Langmuir-Hinshelwood step O* + C5H5* → OH* + cyclo[CCHCHCHCH]* on the (100) facet of Ir / RPBE//rev-vdW-DF2 (remark: not checked against measurements) / ΔE_rxn (species adsorbed separately) 0.55 eV
missing O atom near the interface of an Al₂O₃ film on In₀.₅Ga₀.₅As(110), 5.5 Å into the amorphous Al2O3 from interface 2, the lower (110) face of In0.5Ga0.5As against Al2O3, at a site bonded to 3 Al, Fermi level at the VBM of In0.5Ga0.5As, against O2 molecules / HSE06 (remark: one site in one model; not checked against measurements) / formation energy of the 0 charge state 6.39 eV
reaction in which Cl₂ in water oxidizes the indium–arsenic bond of the InAs model cluster In(OH)₂(H₂O)-AsH₂, microsolvated by 3 additional H2O, c(etchant) = 1 mol/L, oxidation in multiple steps / ωB97M-V/SMD//B3LYP-D4 (remark: this method missed its lab check; another path, with a much lower barrier, may be taken instead; rough, as its top isn't a saddle; the metal has fewer neighbors than in many solids, so may react far more easily than its film; the metal may hold too few waters; ωB97M-V's barriers on metals are below measured ones) / electronic part (gas phase) of the Gibbs activation barrier at 25 °C 54.5 kJ/mol / continuum solvation contribution to the Gibbs energy of activation at 25 °C -50.8 kJ/mol / ZPE part of the Gibbs barrier (25 °C) 1.2 kJ/mol / thermal enthalpy contribution to ΔG‡ at 25 °C -1.2 kJ/mol / contribution of the entropy of activation to ΔG‡ at 25 °C (−TΔS‡) 2.3 kJ/mol
monoclinic hafnium oxide, Cu–Sc complex (Cuᵢ–Sc_Hf), charge -2, atom: O with 1 Cu at 2.00 Å, 2 Hf at 2.11 to 2.12 Å, 1 Sc at 2.12 Å and 1 O at 2.55 Å, 2.0 Å from the defect / HSE06 ΔSCF on r2SCAN geometries (remark: such values missed their lab check) / O 1s XPS chemical shift vs. the equivalent site in the defect-free crystal -0.86 eV / O 1s binding energy minus its site-averaged value in the defect-free lattice -1.12 eV
rutile titanium dioxide (P4₂/mnm, No. 136), substitutional Fe impurity at the Ti site (Fe_Ti), N↑ − N↓ equivalent to 3 μB at q = +1 and 4 μB at q = 0 / r2SCAN + one-dimensional multiphonon theory with HSE06 coupling (remark: one charge is never the lowest (negative U); the spin is unsure; depends on the cell's size; the host also self-traps holes; other routes probably dominate; such values missed their lab check badly, and real capture can be far faster) / hole capture cross-section σp at room temperature via direct multiphonon emission, defect charge q = 0 before capture 3e-18 cm²
HZO (Pc, No. 7), vacancy–Sc complex (V_O–Sc_Hf), on the O sublattice with 2 Hf and 2 Zr neighbours, average bond length 2.19 Å, total magnetization 0 μB for q = -1 and 1 μB for q = -2 / HISS (remark: the pair isn't bound at some charges) / mass-weighted displacement ΔQ between charge states -1 and -2 2.04 amu^½ Å / maximum atomic displacement between charge states -1 and -2 0.12 Å
bare GaAs(110), reaction NH3 → NH2* + H* (dissociative adsorption), 1.35 nm² cell / transition-state theory on RPBE//r2SCAN+rVV10 (remark: r2SCAN+rVV10 missed its lab check on barriers) / common logarithm of the barrier-crossing frequency per free site, in s⁻¹, from the gas at 1 Torr and 300 °C -7.9 / common logarithm of the barrier-crossing frequency per free site, in s⁻¹, from the gas at 1 Torr and 400 °C -6.3 / log10 of the surface reaction rate constant in s⁻¹, starting from the adsorbed state, at 100 °C -11.1 / log10 of the surface reaction rate constant in s⁻¹, starting from the adsorbed state, at 200 °C -5.9 / log10 of the surface reaction rate constant in s⁻¹, starting from the adsorbed state, at 300 °C -2.6 / log10 of the surface reaction rate constant in s⁻¹, starting from the adsorbed state, at 400 °C -0.2
SiO₂/Si₃N₄, O vacancy (charge 0; 5.1 Å into the amorphous SiO2 from the interface; nearest its centre are Si at 1.3 Å, Si at 1.3 Å and O at 2.1 Å) in a stack / PBEsol on HSE06 geometries (remark: atoms' shifts narrowly missed their lab check; one small model of the interface) / defect-induced Si 2p core-level binding energy shift (initial-state approximation, mean of 2 atoms at 1.3 Å from the defect centre) -0.04 eV / initial-state O 1s binding energy shift due to the defect, for a single atom 2.1 Å from the defect centre 0.13 eV / initial-state O 1s binding energy shift due to the defect, for a single atom 2.3 Å from the defect centre 0.06 eV / initial-state O 1s binding energy shift due to the defect, for a single atom 2.4 Å from the defect centre 0.09 eV / defect-induced O 1s core-level binding energy shift (initial-state approximation, single atom at 2.5 Å from the defect centre, lower-valued of 2 groups there) -0.02 eV / initial-state O 1s BE shift due to the defect for the atom with the higher of 2 distinct values 2.5 Å from its center 0.04 eV
Si,Ce-codoped polar orthorhombic ZrO₂ (Pca2₁) with 3.12% Si and 3.12% Ce on the cation sites, stress-free, single Zr₃₀SiCeO₆₄ special quasirandom structure, collective polarization reversal through the nonpolar tetragonal intermediate / PBEsol (remark: the same calculation in r2SCAN+rVV10 missed its lab check; probably an upper bound; real films switch at far lower fields) / forward intrinsic coercive field (maximum-slope estimate from the switching path) 6.1 MV/cm / Ec,int from the path's maximum slope, backward direction 8.4 MV/cm
fluorinated β-Ga2O3(010), with 2.9 terminal F and 8.7 bridging F per nm², band of the antisymmetric Ga-F stretch of F bonded to two Ga (4 modes per cell), cell covering 1.4 square nanometres / rev-vdW-DF2 / average bond length for the stretching mode 1.867 Å
a-In-Zn-O (cation ratio In:Zn = 1:3), Zn atom (bonded to 4 O at 1.93 to 1.98 Å), pristine, quenched model 6 / HSE06 on r2SCAN geometries (remark: such values missed their lab check; a learned potential made the glass) / ⁶⁷Zn quadrupole coupling constant (C_Q) 15.5 MHz
amorphous mixed oxide of indium, gallium and zinc in the atomic proportions 3:2:1, Zn atom (neighbours O at 1.97, 1.99 and 2.00 Å; H at 1.71 Å; nearest metal Ga at 3.06 Å; 1.71 Å from the defect) at interstitial H (charge -1; as H on metal; nearest metals Zn at 1.7 Å, In at 1.8 Å, In at 2.6 Å, In at 3.3 Å and Ga at 3.7 Å) / r2SCAN (remark: not checked against measurements; a learned potential made the glass; usually not the lowest form at this charge; without the cell's charged background, about 0.2 eV higher per unit of positive charge; with the core hole its sign may differ) / initial-state Zn 1s core-level binding energy shift relative to the Zn average in the defect-free film 0.58 eV / initial-state ΔBE(Zn 1s) vs. the same atom without the defect 0.56 eV
LaF₃ (0001) surface, ligand transfer F* + SiHCl(CH3)2 → H* + SiFCl(CH3)2, which hands H to a top La atom (originally bonded to 9 F), simulation cell with a 1.33 nm² cross-section parallel to the surface / r2SCAN+rVV10 (remark: this method missed its lab check on barriers; a higher saddle may lie on the way; a lower path may exist; the barrier may be largely the molecule's release from another site; the saddle covers only a later part of the step; the saddle covers only part of the step) / reverse barrier from the adsorbed products 0.13 eV
a Si dangling bond (backed by two O and one Si) near the interface of SiO2 on Si(111), 1.4 Å into the amorphous SiO2 from interface 1, total charge 0, reaction: Si• + NH3 → Si-NH2 + H / r2SCAN+rVV10 + transition-state theory with a kT/h prefactor (remark: one path at one site in one model; the bonds that change differ from those named; the released atom ends up bonded, not free; only one step of a longer route, starting from an intermediate; not checked against measurements) / log10 of the backward rate constant in s⁻¹, including ZPE correction, at 125 °C 10.6 / log10 of the backward rate constant in s⁻¹, including ZPE correction, at 400 °C 11.8
zinc blende silicon carbide, substitutional O impurity at the C site (O_C), N↑ − N↓ equivalent to 0 μB at q = +2 and 1 μB at q = +1 / HISS (remark: such barriers missed their lab check, and real ones can be far lower) / electron capture barrier Eb (classical, CCD, initial charge state q = +2) 0.11 eV / Marcus barrier for conduction-band electron capture by the +2 charge state 0.10 eV
a-Ga-Zn-O (cation ratio Ga:Zn = 1:1), Zn atom (neighbours O at 1.93, 1.99 and 2.00 Å; H at 1.70 Å; nearest metal Zn at 2.80 Å; 1.7 Å from the defect) at an O vacancy holding one H (charge 0; as H on metal; the missing O was bonded to 1 Ga and 2 Zn; nearest metals Zn at 1.6 Å, Ga at 1.9 Å, Zn at 1.9 Å, Ga at 3.3 Å and Ga at 3.4 Å) / r2SCAN (remark: not checked against measurements; a learned potential made the glass; the isotropic part lacks core polarization; this form is never the stable one in HSE06) / zinc-67 isotropic hyperfine constant 47.3 MHz / principal ⁶⁷Zn HFCC (smallest in magnitude) 43.9 MHz / intermediate-magnitude principal component of the zinc-67 hyperfine interaction 44.5 MHz / ⁶⁷Zn hyperfine tensor eigenvalue of greatest magnitude 53.4 MHz
one additional F atom incorporated in an amorphous TaC matrix, single cell, lowest-energy site, Ta neighbors at 2.12, 2.15 and 2.63 Å, no ZPE / RPBE on rescaled r2SCAN geometries (remark: not checked against measurements; the glass itself settled at a site, which makes this unsure; a most stable site has a host atom moved to another place, and a lower one may have been missed; a learned potential made the glass) / lowest site solution energy per atom referenced to gaseous F₂ -3.83 eV
otherwise hydrogen-covered germanium (001)-(2×1) surface, reaction Si2Cl6(g) → Si2Cl5* + Cl* (dissociative adsorption) at the two atoms of one dimer (bare Ge and bare Ge), cell cross-section 2.56 nm² parallel to the surface / RPBE//r2SCAN+rVV10 (remark: r2SCAN+rVV10 missed its lab check on barriers; a barrierless path may exist) / forward reaction barrier from the adsorbed state 0.45 eV / relative energy of the transition state (zero = separated reactants) 0.90 eV / reverse barrier height Eb,rev 1.45 eV / overall activation energy, largest rise from any state to a later one 0.90 eV
layer of atomic H on the TiN(100) surface, 9.8 at./nm² of H / r2SCAN+rVV10 on rescaled rev-vdW-DF2 geometries (remark: the same calculation in rev-vdW-DF2 missed its lab check on pure metals; metastable, as a structure with two adatoms bonded lies lower) / mean adsorption energy per adsorbed H atom w.r.t. ½ H₂ in the gas phase, negative if exothermic 0.29 eV
near-interface H_i at the GaN(0001)/HfO₂ interface, depth 5.1 Å in GaN from interface 2 (N-polar (0001̄) GaN/HfO₂), q = +1: bonded to 1 N, q = -1: bonded to 3 Ga / HISS (remark: one site in one model; a metastable level in HSE06; the same calculation in HSE06 missed its lab check) / Fermi level position above the GaN VBM where the stable charge state changes between 0 and -1 2.25 eV
[Ca(C₆H₄O₂)(H₂O)₆] = [Ca(C₆H₄O₂)(OH)(H₂O)₅]⁻ + H⁺ in aqueous solution, ligand, in any protonation state: catecholate / ωB97M-V/SMD//B3LYP-D4 with no outer waters and a literature proton hydration energy (remark: this method missed its lab check; the method's mean absolute error on like measurements is 4.1 log units) / pKa value at 25 °C 15.4 / ΔG° of reaction at 25 °C 87.7 kJ/mol
GaSb (110) surface, otherwise clean, reaction C2H5* → H* + C2H4(g) (β-hydride elimination; the group's β H atom goes to a surface Sb atom that is three or more bonds from its site) at two bonded surface atoms (Ga-C2H5 and bare Sb), cell cross-section 1.58 nm² parallel to the surface / RPBE//r2SCAN+rVV10 (remark: not checked against measurements) / reaction barrier 1.97 eV / reverse barrier from the adsorbed products 0.06 eV
interstitial H near the interface of nitrided SiO2 on the polar faces of 4H-SiC, 0.3 Å into the amorphous SiO2 from interface 2, the C face, (000-1), of 4H-SiC against nitrided SiO2, bonded to 1 N at charge +1, bonded to 1 C at charge -1 / r2SCAN (remark: one site in one model; a metastable level in HSE06; includes a wider rearrangement of the stack; its rebonding leaves an atom further out short of a bond; the same calculation in HSE06 missed its lab check) / Fermi level above the 4H-SiC VBM at which charge states +1 and 0 have equal formation energy 0.94 eV / Fermi level above the 4H-SiC VBM at which charge states 0 and -1 have equal formation energy 1.18 eV
Sc-doped polar orthorhombic HfO₂ (Pca2₁) with Sc on 12.5% of cation sites and charge-compensating vacancies on 3.12% of O sites, (001) film, in-plane biaxial strain +2%, a single quasi-random Hf₂₈Sc₄O₆₂ configuration, best (lowest) unconstrained path found for reversing P in 32 f.u. / r2SCAN (remark: not checked against measurements; the path passes a structure below both polar states) / polarization reversal barrier 24.3 meV per formula unit
gas-phase reaction TaI₅ + H₂O₂ → Ta(OOH)I₄ + HI / transition-state theory with Eckart tunneling on PBE0-D3(BJ)//ωB97X-D3(BJ) (remark: the same calculation in ωB97M-V missed its lab check on rates) / log₁₀ of the rate coefficient in cm³ molecule⁻¹ s⁻¹ at 100 °C in the high-pressure limit -18.3 / log₁₀ of the rate coefficient in cm³ molecule⁻¹ s⁻¹ at 200 °C in the high-pressure limit -17.6 / log₁₀ of the rate coefficient in cm³ molecule⁻¹ s⁻¹ at 300 °C in the high-pressure limit -17.0 / log₁₀ of the rate coefficient in cm³ molecule⁻¹ s⁻¹ at 400 °C in the high-pressure limit -16.6
wz-Al₀.₆₇Sc₀.₃₃N:Ca,Ti with 8.33% Ca and 8.33% Ti as percentages of all cation sites, cell and ions relaxed to zero stress, one Al₂₄Sc₁₆Ti₄Ca₄N₄₈ SQS cell, single ferroelectric domain / PBEsol (remark: not checked against measurements; functionals disagree widely) / piezoelectric stress constant e33 3.32 C/m²
amorphous In-Ga-Zn oxide (In:Ga:Zn = 2:3:1), O atom (neighbours Ga at 1.85 Å (which has 4 O), In at 2.19 Å (6 O), In at 2.43 Å (5 O), In at 2.50 Å (6 O); 2.85 Å from the defect) at interstitial H (charge -1; as H on metal; nearest metals In at 1.7 Å, In at 3.0 Å, Ga at 3.1 Å, Ga at 3.3 Å and Ga at 3.6 Å) / HSE06 ΔSCF on r2SCAN geometries (remark: not checked against measurements; a learned potential made the glass; usually not the lowest form at this charge; without the cell's charged background, about 0.2 eV higher per unit of positive charge) / O 1s binding energy relative to the average for oxygen in the defect-free film -0.33 eV
amorphous HfSiO4, reaction Hf-O + HBr → Hf-Br + H-O of one molecule with one Hf-O bond, at one 1.99 Å bond picked for a low transition state, with the attacked Hf bonded to 5 O, and the leaving O to 1 Si and 1 Hf at an angle of 109° to the bond, with the molecule beside it, before it reacts / r2SCAN+rVV10 (remark: a learned potential made the glass) / Hf–O distance (attacked atom to leaving atom) 1.99 Å / Hf(attacked)–Br(molecule) distance 3.65 Å / distance between the attacking molecule's bromine and the transferring hydrogen 1.45 Å / leaving O–transferred H separation 3.91 Å
gaseous GeCl3OH / ωB97X-D3(BJ) / μ_tot 1.44 D
association complex formed by BHBr₂ and AlH₃ in the gas phase before they exchange ligands to yield BH₂Br and AlH₂Br, spin multiplicity 1 / PBE0-D3(BJ)//ωB97X-D3(BJ) (remark: not checked against measurements) / enthalpy change from the free reactants at 298 K -107.9 kJ/mol
elementary step SiH₃CH₃* → SiH₂CH₃* + H* on the Si-terminated (111) surface of CoSi₂ at a preadsorbed Si coverage of 16.1 nm⁻², 1.12 nm² of surface per periodic cell / rev-vdW-DF2 / Si-H separation at the saddle point for the dissociating bond 1.77 Å / ν_imag of the transition state (magnitude, slab frozen) 590 1/cm / net atomic Bader charges summed over the adsorbate in the transition state -0.15 e / ZPE difference between transition state and initial state -0.09 eV
pristine m-ZrO₂(001), ordered monolayer of C6H6O (R-OH → RO* + H*, R = phenyl, H* on a surface anion), Γ = 3.73 molecules nm⁻², 1/cell / rev-vdW-DF2 (remark: not checked against measurements; the surface may rebuild to a lower form) / per-molecule reaction energy ΔEr (from the uncoated surface and gaseous reactant, ΔEr < 0 favorable) -2.07 eV / area-normalized reaction energy with respect to the uncoated substrate and the vapor (negative values favorable) -7.7 eV/nm²